Calculated properties

r²SCAN ΔSCF on r²SCAN+rVV10 geometries predicts that an N atom (in C3H8N; bonded to 2 C, and to Si of the surface; accepting an H bond from O) of reacted Hf(NEtMe)4 (split into C6H16HfN2 (on O and Si) and 2 × C3H8N (on Si)) on SiO2 (amorphous, dried, strained and exposed Si, free OH: 1.4/nm²) (coverage 0.69 per nm²) (remark: not checked against measurements; one small patch, and a learned potential made the glass; the surface is metastable, as it has a lower form; other products may be lower) has a core-level N 1s binding-energy shift (relative to N bonded to 2 C and Hf in gaseous Hf(NEtMe)4) of 1.33 eV, an initial-state part of the N 1s shift (relative to N bonded to 2 C and Hf in gaseous Hf(NEtMe)4) of 1.55 eV and a final-state (screening) part of the N 1s shift (relative to N bonded to 2 C and Hf in gaseous Hf(NEtMe)4) of -0.22 eV.
PBEsol ΔSCF on r²SCAN geometries predicts that the B–C complex (B_Si–C_N) in beta-Si3N4 (charge +2, on the N site with 3 Si at 1.73 Å, atom: N with 1 C at 1.35 Å and 2 Si at 1.87 to 1.89 Å, 1.3 Å from the defect) (remark: such values missed their lab check; less sure, as charge may have moved towards the hole) has a core-level N 1s binding-energy shift (relative to the same site in the perfect crystal) of 2.83 eV and a core-level N 1s binding-energy shift (relative to the mean over N's sites in the perfect crystal) of 2.55 eV.